- InBAl₂Sb₃P (space group Amm2): LDA (remark: doubtful: it includes the strain energy of another functional's geometry) energy of mixing from InBAl2Sb4 and InBAl2P4 in the Pmm2 structure 39.70 meV/atom